NaGa4 (I4/mmm) | DFT (PBEsol) | density of states within about 0.2 eV of the Fermi energy 0.208 states/eV per atom